isolated TiO₂(101) slab of 6 cation layers cleaved from bulk anatase (I41/amd), 2×1 surface cell, unpassivated surfaces, 2 In_Ti and 1 V_O per 39 Å² supercell, dopants in the central layers of the slab by one-shot HSE06 on r2SCAN+rVV10 orbitals and geometries (remark: not checked against measurements; one-shot gaps come out too wide in this compound; the k-mesh can miss a band edge) -> mean electron affinity of the two faces 4.04 eV, calculated bandgap (counting any surface states) 4.36 eV
cubic ZnO (100) slab model (rock salt, Fm-3m, 8 cation layers, no substrate), 2 adsorbed HF per face in a 2×2 cell (36 Å²) by r2SCAN+rVV10 (remark: not checked against measurements; sensitive to the arrangement of H; the k-mesh can miss a band edge) -> EA (bulk band edge, mean of both faces) 2.74 eV
free-standing α-PbO₂-type (Pbcn) SnO₂(001) slab with 3 cation layers, indices defined for lattice constants 4.7, 5.7, 5.2 Å, nothing adsorbed by HSE06 on r2SCAN+rVV10 geometries (remark: not checked against measurements; the k-mesh can miss a band edge) -> EA (bulk band edge, mean of both faces) 6.06 eV
isolated TiO₂(101) slab of 6 cation layers cleaved from bulk anatase (I41/amd), 2x1 cell, bare film, Ga-doped at 2 Ti sites with 1 O vacancy, cell area 39 Å², dopants in the 2nd cation layer by one-shot HSE06 on r2SCAN+rVV10 orbitals and geometries (remark: not checked against measurements; one-shot gaps come out too wide in this compound; the k-mesh can miss a band edge) -> electron affinity (EA) at the face closest to the dopants 4.10 eV, E_vac − E_CBM at the far surface 4.19 eV, calculated bandgap (counting any surface states) 4.23 eV